{"formula": "TiZrO4", "sg": "C2/m", "case": "+3% uniaxial strain along [001], other dimensions held", "xc": "PET-OMat-S (machine-learned potential)", "ΔE vs. the undeformed cell [meV atom⁻¹]": 8.660, "uniaxial stress (+ tensile, − compressive) [GPa]": 6.256}
{"formula": "Au2CuGa", "sg": "Fm-3m", "xc": "PET-MAD-S 1.6 (machine-learned potential)", "lowest zone-center optical phonon frequency (negative if imaginary) [cm-1]": 78.79}
{"formula": "Ti7Sn", "sg": "I4/mmm", "xc": "DFT (PBEsol)", "lowest zone-center optical phonon frequency (negative if imaginary) [cm-1]": 80.85}
{"formula": "HfWO5", "sg": "C2/m", "case": "+0.5% axial strain in the [001] direction", "xc": "PET-OMAD-S (machine-learned potential)", "ΔE vs. the undeformed cell [meV atom⁻¹]": 0.123, "uniaxial stress (+ tensile, − compressive) [GPa]": 0.575}